RPBE on r2SCAN geometries predicts that dissolved Be in hexagonal HfB2 (P6/mmm) (chemical-potential range limited by precipitation of the pure elements or by vacancies forming spontaneously, without other compounds as competing phases) (remark: the same calculation in r2SCAN missed its lab check; may not be converged with the cell's size; this route is in doubt) has an equilibrium activation energy for diffusion by the Hf vacancy mechanism, relative to its most stable site (Hf-rich limit) of 13.61 eV and a Q (V_Hf mechanism, equilibrium, B-rich, from the most stable site) of 6.28 eV.